First-principles data

- MgCdZnTe2Se in C2: HSE06 volume 30 Å^3/atom
- Tl2HgSiSe4 in I-42m, no. 121, -1.5% (100) biaxial strain: HSE06 volume 28 Å^3/atom